Cu(P(CH3)3)(acac) adsorbed on Al-terminated θ-CuAl2(001), acac: acetylacetonate
functional: rev-vdW-DF2
remark: a bond is so stretched that an adsorbate may be little more than its pieces
shortest Cu–Al bond length between adsorbate and surface: 2.42 Å
shortest O–Al bond length between adsorbate and surface: 1.84 Å
shortest C–Al bond length between adsorbate and surface: 2.08 Å
longest C-C bond length in the adsorbate: 1.52 Å
longest carbon-oxygen bond length in the adsorbate: 1.52 Å
internal Cu-P bond length of the adsorbate: 2.25 Å